First-principles data

1. amorphous phase of In-Ga-Zn-O with 2:3:1 cation stoichiometry, O atom (neighbours Ga at 1.87 Å (which has 5 O), Ga at 1.87 Å (4 O), In at 2.14 Å (6 O); 2.33 Å from the defect) at interstitial H (charge -1; as H on metal; nearest metals In at 1.8 Å, Ga at 1.8 Å, Zn at 2.8 Å, Ga at 3.0 Å and In at 3.1 Å): DFT (r2SCAN) (remark: not checked against measurements; a learned potential made the glass; usually not the lowest form at this charge; without the cell's charged background, about 0.2 eV higher per unit of positive charge; with the core hole its sign may differ) initial-state O 1s binding energy relative to the average for oxygen in the defect-free film -0.57 eV, initial-state O 1s core-level binding energy shift relative to the same atom in the defect-free structure -0.64 eV
2. the reaction CH3C(C)CCH3* → CH3C(C)CCH2* + H* on Ru(0001): rev-vdW-DF2 (remark: not checked against measurements) ΔE of reaction with adsorbates at infinite separation -0.33 eV
3. the gas-phase dissociative electron attachment e⁻ + nPrCHO → CH2CH2CHO⁻ + CH3, parent molecule: butanal: r²SCAN-D4//ωB97X-D3(BJ) (remark: not checked against measurements) thermochemical onset at 0 K 2.74 eV
4. surface obtained by adding 1.5 Cl atoms per nm² to bare Cu(111), recoil ejection of Cl from the surface, topmost Cl, bonded to 3 Cu atoms of the slab, initial velocity along the outward normal, 0.66 nm² supercell, T = 0 K: r²SCAN molecular dynamics (remark: not checked against measurements) estimated outward kinetic energy of the ejected Cl atom after a recoil of 3.672 eV 0.10 eV, estimated outward kinetic energy of the ejected Cl atom after a recoil of 5.158 eV 1.63 eV
5. N substituting for one Pt atom in the first layer of the Pt(111) surface, relaxed N position: off-site: BEEF-vdW on rescaled rev-vdW-DF2 geometries (remark: the same calculation in rev-vdW-DF2 missed its lab check on pure metals; metastable, as a structure with a displaced host atom lies lower) E_subst for N replacing Pt, with μ(N) = E(NH3, gas) − (3/2)E(H2, gas) and μ(Pt) = E(solid Pt) per atom 2.36 eV, segregation energy relative to the equivalent site 4.6 Å below the surface (negative if this site is favored) -0.93 eV
6. amorphous InGaZnO4 (6.9 OH/nm²), etch step HBr(g) → Br (held as an anion, near the surface but with no covalent bond to it) + H (on 1 O) (HBr splitting its H-Br bond, starting over Ga and O), surface area of 1.16 nm² per cell: ωB97M-V//r²SCAN+rVV10 (remark: not checked against measurements; one patch of a glass that a learned potential made; other bonds change too; the surface is metastable, as it has a lower form) overall reaction energy of the same dissociative step from non-interacting reactants to the most stable final state found (which may not be bonded as written) -2.09 eV
7. wurtzite InN, H interstitial, +1 charge state, excluding phonon scattering by free carriers, isotropic average: r²SCAN + T-matrix and Boltzmann transport (remark: this method missed its lab check on dopants that give free carriers; the defect's scattering is probably a little low; rough, as an atom is too loosely held to be harmonic) kL (300 K, defect conc. 1e17 cm⁻³) 118 W/m·K, phononic thermal conductivity at 300 K with 1 × 10¹⁸ defects per cubic centimeter 116 W/m·K, κL at 300 K with 1 × 10¹⁹ defects/cm³ 105 W/m·K, κph (T = 300 K, N_def = 1 × 10²⁰ cm⁻³) 63.8 W/m·K, lattice thermal conductivity at 300 K for a defect concentration of 1 × 10²¹ cm⁻³ 24.5 W/m·K
8. gaseous SiI(NMe2)2, name: bis(dimethylamido)iodosilicon: ωB97X-D3(BJ) algebraically smallest sum of Hirshfeld atomic spin populations over one NMe2 ligand 0.09, highest Hirshfeld fragment spin population among the dimethylamido ligands 0.14
9. hexagonal Hf2S (No. 194), after r2SCAN structural relaxation: DFT (r2SCAN) resistivity–mean free path product for transport along a, constant-λ approximation 23.9 ×10⁻¹⁶ Ω m², ρ₀λ product along c (constant mean free path approximation) 26.5 ×10⁻¹⁶ Ω m², resistivity times electron mean free path (same λ for all states, from the directional mean of the conductivity) 24.7 ×10⁻¹⁶ Ω m²
10. trigonal SiO2 (No. 152), low-quartz structure, tension ∥ [0001], all other σij = 0: DFT (r2SCAN) effective elastic modulus of the slowest sound wave at tensile strain ε = 30% 25.7 GPa, effective elastic modulus of the slowest sound wave at tensile strain ε = 42.5% 12.2 GPa, effective elastic modulus of the slowest sound wave at tensile strain ε = 45% 10.3 GPa
11. cyclic CH(CH2CH3)CH2CH2CH2CH2 adsorbed on the Ir(211) surface: RPBE//rev-vdW-DF2 (remark: the same calculation in rev-vdW-DF2 missed its lab check) Ead (negative = bound) 0.20 eV, formation energy relative to CH4(g) and H2(g) 5.87 eV
12. cubic Si (No. 227), Si recoil, 4-fold coordinated by Si, 144 atoms in the cell, 0 K, knock-on direction ≈3° from [221] and 19° from an outward bond vector, Si atom 2.2 Å ahead and 0.8 Å off that line, one run with recoil energy 15.7 eV: HSE06 on r²SCAN geometries (remark: not checked against measurements) maximum potential energy along the trajectory relative to the perfect crystal 14.20 eV
13. TiN (100), bare, tricarbonyl(2,3-dimethylbutadiene)ruthenium adsorbed on a full inhibitor layer of pyridine (bound by pyridine → C5H4N* + ½ H2; 4.5 per nm²), less one molecule per cell,, A = 1.78 nm² per cell: transition-state theory on optB88-vdW//r²SCAN+rVV10 (remark: not checked against measurements; its electronic state is in doubt; with estimated vibrations) base-10 logarithm of the rate constant for desorption of the intact molecule in s⁻¹ at 150 °C 12.3
14. ZnTe (F-43m), interstitial H: hybrid DFT (HSE06) most positive stable charge state 1 e, minimum stable charge q_min -1 e
15. orthorhombic YPt2Si (No. 62), r2SCAN-optimized geometry, lattice parameters a > b > c: DFT-PBEsol specific Sharvin conductance, (001) plane 0.344 ×10¹⁵ S/m², specific Sharvin conductance, (100) plane 0.250 ×10¹⁵ S/m², specific Sharvin conductance, (010) plane 0.362 ×10¹⁵ S/m², specific Sharvin conductance, (110) plane 0.303 ×10¹⁵ S/m², specific Sharvin conductance, (101) plane 0.311 ×10¹⁵ S/m², specific Sharvin conductance, (011) plane 0.333 ×10¹⁵ S/m²
16. gas-phase reaction MoH2(EtCp)2 → MoH2(EtCp) + EtCp: r²SCAN+rVV10//PBE0-D3(BJ) (remark: not checked against measurements; a ground state's spin is unsure) enthalpy of reaction at 298 K 468.5 kJ/mol
17. aqueous oxidation of the Si-Si bond of Si(OSiH3)(SiH3)(OH)-SiH3 (a cluster model of silicon with oxygen) by H2O2, extra explicit H2O: 3, etchant: 1 mol/L, path: alternative to lowest found, mechanism: multistep oxidation: PBE0-D3(BJ)/SMD//B3LYP-D4 (remark: this method missed its lab check) effective activation Gibbs energy at 25 °C (maximum rise above the lowest preceding minimum, reactants included) 91.5 kJ/mol
18. bare W(110) slab, C atom (in C2H5; bonded to 3 H and C, and to W of the surface; one of 2 alike) of reacted AlEt3 (split into C2H5Al (on W) and 2 × C2H5 (on W)), surface concentration Γ = 0.88 nm⁻²: r²SCAN on r²SCAN+rVV10 geometries (remark: other products may be lower) ground-state Bader charge of C -0.02 e, Bader atomic charge q(C) in the core-hole final state, hole charge counted -1.09 e, increase in the adsorbate's Bader electron population with the core hole (an overestimate of the charge transfer) 0.64, CLS_max − CLS_min for C 1s over like atoms (initial state) 0.09 eV
19. gas-phase dissociative electron attachment e⁻ + MnCp → Mn + Cp⁻: r²SCAN-D4//ωB97X-D3(BJ) (remark: not checked against measurements) thermochemical onset at 0 K 1.18 eV
20. pair of neutral Cd and Te atoms in vacuum, lowest potential curve found, separated-atom asymptote set to zero: scalar-relativistic MP2 (remark: not checked against measurements) interatomic potential at 1.5 Å 30.48 eV, interatomic potential at 1.6 Å 19.48 eV, interatomic potential at 1.8 Å 7.437 eV, interatomic potential at 2 Å 2.185 eV, interatomic potential at 2.2 Å 0.040 eV, interatomic potential at 2.4 Å -0.644 eV
21. zinc-blende GaP (F-43m), interstitial As: r²SCAN with HSE06 band edges (remark: a lower state may be missing; a charge may not be stable; an unsure finite-size correction; the guest may have taken a host atom's site) E(3+/2+) - E_VBM 0.05 eV, E_CBM - E(3+/2+) 2.21 eV
22. reaction Pt(CH3)2(cod)(g) + SiH2I2(g) → PtSi(s) + 4 C2H2(g) + 3 H2(g) + 2 CH3(g) + 2 I(g), cod: 1,5-cyclooctadiene: ωB97M-V with measured sublimation enthalpies and rev-vdW-DF2's formation energy of the solid (remark: this method missed its lab check) ΔrH(298 K) 13.11 eV
23. a free-standing (001) film of 6 cation layers cut from polar orthorhombic (Pca21) ZrO2, polar axis c, 1×2 cell, with 2 × (OH⁻ added on the positive face and H⁺ added on the negative face), doped with 1 Si for Zr per 53 Å² cell, dopants in the outermost cation layer at the polarization's negative face: PBEsol on r²SCAN+rVV10 geometries (remark: not checked against measurements; sensitive to the arrangement of H) doping-induced shift of the vacuum level at the positive polar face relative to that at the negative polar face -0.94 eV
24. isolated V atom on a suspended pristine 1T-PtS2 monolayer: r²SCAN+rVV10 (remark: not checked against measurements) trans-sheet penetration energy barrier measured from the as-landed position 1.93 eV
25. SiH2Cl2 adsorbed on freestanding monolayer h-BN, molecular adsorption, coverage 0.74 nm⁻²: r²SCAN+rVV10 Bader charge on the adsorbate (net, positive for electron loss) 0.00 e, vacuum-level change caused by the adsorbate -0.08 eV
26. amorphous phase of In-Ga-Zn-O with 1:3:2 cation stoichiometry, In atom (bonded to 5 O; 2.63 Å from the defect) at interstitial H (charge -1; as a hydroxyl; nearest metals Zn at 2.6 Å, In at 2.6 Å, In at 2.7 Å, Ga at 3.0 Å and Ga at 3.1 Å): DFT (r2SCAN) (remark: not checked against measurements; a learned potential made the glass; metals trap two of the electrons, and in HSE06 such forms are almost never as stable as charge +1; without the cell's charged background, about 0.2 eV higher per unit of positive charge; with the core hole its sign may differ) initial-state In 1s binding energy relative to the average for indium in the defect-free film 0.09 eV, initial-state In 1s core-level binding energy shift relative to the same atom in the defect-free structure -0.09 eV
27. GaAs (space group F-43m) doped with Ge to 1.4×10²¹ cm⁻³ (6.25% substitution of As), without spin-orbit coupling, periodic arrangement of neutral dopant atoms, undoped bulk r2SCAN cell dimensions: HSE06 on r²SCAN geometries (remark: not checked against measurements) rigid-band EV − EF of the undoped host at the same hole density 0.354 eV, g(EF) of the undoped host in the rigid-band model at equal hole concentration 6.2e+21 per eV per cm³
28. substitutional tungsten on an titanium site in a-TiSi, sample mean, one value per site: RPBE on r²SCAN geometries (remark: not checked against measurements; a learned potential made the glass) E_sub (vs. bulk W and bulk Ti) 1.16 eV
29. aqueous half-reaction [VO(H2O)5]²⁺ + e⁻ ⇌ [V(OH)2(H2O)4]⁺: ωB97M-V/SMD//B3LYP-D4 with no outer waters and a literature proton hydration energy (remark: this method missed its lab check; the method's mean absolute error on like measurements is 0.49 V) E° vs SHE 0.68 V
30. 16-formula-unit anatase TiO2 cell containing 2 Gd_Ti and 1 oxygen vacancy (V_O), most stable configuration found, fully relaxed cell, P1 symmetry, ideal anatase axes with a ≤ b: DFT-PBEsol (remark: the same calculation in r2SCAN+rVV10 missed its lab check; the anatase cell is probably only metastable; the cell is polar, so this may be a frozen ferroelectric's response) soft-mode frequency ωs in the a direction 252 cm-1, frequency of the b-polarised soft phonon 238 cm-1, wavenumber of the soft transverse optical phonon polarised along c 340 cm-1, soft-mode fraction of the ionic dielectric constant along a 0.12, soft-mode fraction of the ionic dielectric constant along b 0.13, soft-mode fraction of the ionic dielectric tensor component ε_ion,cc 0.17
31. hydroxylated monoclinic ZrO2(001) surface bearing 7.5 bridging OH/nm², etch step *Zr + *OH + HF(g) → *Zr-F + H2O(g) (HF turning OH into H2O), surface area of 1.07 nm² per cell: r²SCAN+rVV10 (remark: not checked against measurements) adsorption energy of the reactant in the initial state, negative when bound -0.57 eV, overall reaction energy, separated reactants to separated products -0.31 eV, ΔE from separated reactants to adsorbed products, prior to desorption -0.92 eV
32. gas-phase ion-pair formation e⁻ + AlMeI2 → AlI2⁻ + CH3⁺ + e⁻: ωB97M-V//ωB97X-D3(BJ) (remark: not checked against measurements) thermochemical onset at 0 K 10.46 eV